DFT results

(101) surface of α-cristobalite SiO2 with 4.9 Q³ silanols/nm², band of the O-H stretch of weakly hydrogen-bonded OH bonded to Si (the lower in wavenumber of 2 such; one mode per cell) at the reacting site before the step O-H* + Hf(NEtMe)4 → O-Hf(NEtMe)3* + HNEtMe, 1.6 nm² surface cell by DFT (PBEsol) (remark: such values missed their lab check in r2SCAN+rVV10) -> harm. freq. 3493 cm⁻¹